DFT results

BeO [Pnma], compare: structure; RPBE against the same structure relaxed again; RPBE energy above the lower-energy polymorph in the attempt's report 41 meV per atom
HfZrN2 [R-3m], compare: structure; RPBE against the same structure relaxed again; RPBE energy above the lower-energy polymorph in the attempt's report 33 meV per atom
triclinic niobium oxide arsenate [P-1], compare: structure; RPBE against the same structure relaxed again; RPBE energy above the lower-energy polymorph in the attempt's report 180 meV per atom